| Formula | Space group | measured | Method | Result |
|---|---|---|---|---|
| monoclinic K2HgPt(CN)6·2H2O | P21/c | - | r2SCAN+rVV10 | hole mass (along b) 0.42 m_e; hole mass (along c) 4.4 m_e |
| tetragonal titania | I4/mmm | TiO2 (rutile, P42/mnm): refractive index 2.6158 (single crystal, at 589 nm, in the basal plane, natural crystal, relative to air), refractive index 2.89 (along c, 300 K, visible light) | r2SCAN shifted to the HSE06 gap | refractive index at 589 nm (across c) 2.37; refractive index at 589 nm (along c) 2.28 |
| NaCa3Sb2H | Immm | - | r2SCAN+rVV10 | quadrupole coupling size (Sb) 36.3 MHz; highest NQR line (Sb) 10.8 MHz; field gradient Vzz (H) -0.23 ×10²¹ V/m²; field gradient's asymmetry (H) 0.98; quadrupole coupling size (H) 0.016 MHz; highest NQR line (H) 0.016 MHz |
| orthorhombic ordered CaGa0.75Al0.25 | Pmm2 | - | r²SCAN | permittivity at 633 nm (ε1) -6.1; permittivity at 633 nm (ε2) 15 |
| CsPb2MoF8 | P-1 | - | HSE06 | sizes of the largest moments within atomic spheres (Mo) 1.75 μB |
| MnCoNiGe | F-43m | - | r2SCAN + SOC | orbital moments (spins along a, Mn) 0.010 μB; orbital moments (spins along a, Co) 0.042 μB; orbital moments (spins along a, Ni) 0.030 μB |
| orthorhombic LiLaTe2 | Pmmn | - | r2SCAN+rVV10 | electron density of states mass 0.49 m_e; effective density of conduction states at 300 K 8.5e+18 per cm³; distance to the next conduction band 0.12 eV; hole mass 0.80 m_e; hole density of states mass 2.1 m_e; effective density of valence states at 300 K 7.8e+19 per cm³ |
| trigonal SrPuIrO6 | P-31c | - | r2SCAN+U | sizes of spin moments (with spin-orbit coupling, Pu) 2.72 μB; sizes of spin moments (with spin-orbit coupling, Ir) 0.72 μB |